Computed values

Mg2RhZr in P4mm, (110)-oriented surface, 4.6 Å thin film by rMS-RPBEl (remark: doubtful: it includes the strain energy of another functional's geometry) → surface formation energy 1.14 J m⁻²